First-principles data

crystal & symmetry & method & calculated band-gap energy [eV] \\
\hline
Sr2Rh3PdGe4 & P-4m2 & DFT-r2SCAN & 0.0 \\
TiCuBi2S5 & #36 & DFT-HSE06 & 0.0 \\
ScRa2O3Cl & #129 & DFT-HSE06 & 5.0 \\
IrTiP & #11 & DFT-r2SCAN & 0.0 \\
AgPd2Y3 & #123 & DFT-r2SCAN & 0.0 \\
ZnAgLiF4 & #74 & DFT-HSE06 & 3.8 \\
GaHf4Si & #124 & DFT-r2SCAN & 0.0 \\
Pb3AlF9·H2O & #2 & DFT-HSE06 & 6.2 \\
Y6SnSi2Te3 & C2/m & r2SCAN+rVV10 & 0.0 \\
MoRbCsO4 & #11 & DFT-HSE06 & 6.1 \\
Mn3Fe2NbP6O24 & #1 & DFT-HSE06 & 1.7 \\
BiN3S4Cl4 & #2 & DFT-HSE06 & 3.0 \\
Al2Zn2S5 & #4 & DFT-HSE06 & 4.3 \\
ordered Cs0.5K0.5Po & #187 & r2SCAN+rVV10 & 0.2 \\
NiAg2I4 & #42 & DFT-HSE06 & 1.9 \\
C9H11NOS & #2 & DFT-HSE06 & 4.3 \\
UY3Rb4Te8 & #166 & DFT-HSE06 & 1.3 \\
ordered BaHf0.5Zr0.5O3 & #225 & DFT-HSE06 & 4.9 \\
ReRaO4 & #88 & DFT-HSE06 & 2.1 \\
Cd2CuRb3Cl9 & #164 & r2SCAN+rVV10 & 0.0 \\
TlNa3K2Cl6 & #12 & DFT-HSE06 & 4.6 \\
SnAgLa3S7 & #173 & DFT-HSE06 & 3.0 \\
Pt3Na4O8 & #166 & DFT-r2SCAN & 1.4 \\
CsLuB4H16 & #88 & DFT-HSE06 & 7.6 \\